When Hf₃Ta₂S₆Se₄ in P3m1 is calculated with r2SCAN meta-GGA, the mean density of states in a window of roughly ±0.4 eV centred on EF is 0.271 states/eV per atom.